Ti₃MoCN₃ in Amm2, Bi atom occupying a Mo lattice site (Bi_{Mo}), 1 in 4; DFT (PBEsol); electronic density of states near the Fermi level (within about 0.4 eV): 0.344 states/eV per atom
orthorhombic PdGe(001) slab, 6.2 Å film; r2SCAN meta-GGA; workfunction: 4.43 eV